Calculated properties

SrHF (F-43m, cubic) by PBEsol → enthalpy of formation -2.25 eV/atom